| Formula | System | Theory | Remark | Electron work function [eV] |
|---|---|---|---|---|
| InPN2 | 2D form, bilayer, 180° twist, N above a hollow site | PBE+D3(BJ) | doubtful | 4.2 |
| ZrCl | 2D form, bilayer, 180° twist, Cl on top of Zr | LDA | - | 4.1 |